Calculated properties

Within DFT (r2SCAN), CdHg2Zn2Se5 in R3m is found to have an elastic constant C33 of 101.7 GPa, an elastic constant C44 of 15.13 GPa, a Poisson's ratio (Hill average) of 0.352, a longitudinal speed of sound in a polycrystal of 3.474 km/s, a transverse speed of sound in a polycrystal of 1.658 km/s and an elastic Debye temperature of 186.1 K.
orthorhombic magnesium silicon nitride (at 6 GPa) was studied in WC, where its hole mass (harmonic mean over directions) equals 1.393 m_e.
CrGaB2O6 in R-3 (spins parallel) was studied in DFT (PBEsol), where its magnetic moment equals 0.30 μB per atom.
Within PET-MAD-S 1.6 (machine-learned potential), RaBi2O6 in P-31m is found to have a volume of 17.8 Å³ per atom.
Lu8O8H7F in R3m (at 20 GPa) was studied in DD-r²SCANH, where its calculated band gap equals 5.15 eV.
DyPd2Pb in Fm-3m was studied in DFT (PBEsol), where its magnetic moment equals 1.19 μB per atom.
Mo3Rh in Pm-3n was studied in DFT (LDA), where its density of states within about 0.2 eV of the Fermi level equals 1.291 states/eV per atom.
Within hybrid DFT (HSE06), Mo6MnFeAl4C4 in Cm (under uniaxial strain of +1.6% in the [010] direction) is found to have a density of states within about 0.4 eV of the Fermi level of 0.324 states/eV per atom, a spin polarisation near the Fermi level of -9.92 % and a largest spin moment on one atom of 2.607 μB.
La2Co2Ge in R-3m was studied in hybrid DFT (HSE06), where its volume equals 25.6 Å³ per atom.
TlPbGeO3F in P-6m2 (at 10 GPa) was studied in DFT (LDA), where its volume equals 16.4 Å³ per atom.
Within MVS, CsKSn2As2 in P3m1 is found to have a calculated band gap of 1.12 eV.
In3Al3As4P2 in Cm (at 1 GPa) was studied in DFT (PBEsol), where its hole mass (harmonic mean over directions) equals 0.199 m_e.